AsMo in P-6m2, hexagonal, (11-21) surface by r²SCAN → surface energy 1.7 J/m²
UNi2 in P63/mmc, (0001) surface by r²SCAN → surface energy 1.9 J/m²
CuKS4Tb2 in Cmcm, orthorhombic, (1 3 0) surface by r²SCAN (remark: may be polar) → surface energy 0.7 J/m²
O3Sr2Zn in Cmc2_1, orthorhombic, (1 0 0) surface by r²SCAN → surface energy 0.7 J/m²
Cd3Bi4Sb2 in P-1, (100) surface by r2SCAN+rVV10 → surface energy 0.5 J/m²
Ba2LaO6Ru in C2/m, monoclinic, (1 1 -1) surface by r²SCAN → surface energy 0.9 J/m²
MoTa6 in C2/m, monoclinic, (0 0 1) surface by r2SCAN+rVV10 → surface energy 3.1 J/m²
Pd2Te in Pnma, orthorhombic, (0 1 0) surface by r2SCAN+rVV10 → surface energy 0.5 J/m²
CsGdMo2O8 in Pccm, orthorhombic, (0 1 0) surface by r²SCAN (remark: may be polar) → surface energy 1.1 J/m²
Pd6ScSn in Fm-3m, cubic, (1 1 0) surface by r²SCAN → surface energy 1.6 J/m²
AuBPd4 in C2/m, monoclinic, (4 0 -1) surface by r²SCAN → surface energy 1.6 J/m²
Al2Cd2O5 in R3m, rhombohedral, (11-23) surface by r²SCAN → surface energy 0.5 J/m²
Mg4CdTe5 in I-4, (310) surface by r2SCAN+rVV10 → surface energy 0.5 J/m²
HfGe15Te8Se8 in P1, (01-1) surface by r²SCAN → surface energy 0.1 J/m²
AgCu2SbSe4 in I-42m, tetragonal, (0 0 1) surface by r2SCAN+rVV10 → surface energy 0.4 J/m²
SmFeSi in P4/nmm, (001) surface by r²SCAN → surface energy 0.7 J/m²
Zr2TcRu in Fm-3m, (110) surface by r²SCAN → surface energy 2.5 J/m²
CdMgTe2 in P3m1, trigonal, (10-10) surface by r2SCAN+rVV10 → surface energy 0.4 J/m²
CoPdGe2 in Pmc21, (010) surface by r²SCAN → surface energy 1.5 J/m²
Br3PbRb in Pnma, orthorhombic, (0 0 1) surface by r2SCAN+rVV10 → surface energy 0.2 J/m²
TiTaCu in P4/nmm, (001) surface by r²SCAN → surface energy 2.1 J/m²
Sc8Ti9PtB36 in R-3m, (01-12) surface by r²SCAN → surface energy 2.7 J/m²
Ge7Nb10 in P-31m, trigonal, (10-10) surface by r²SCAN → surface energy 2.1 J/m²
ZrCuGe2 in P4/nmm, (113) surface by r²SCAN → surface energy 1.5 J/m²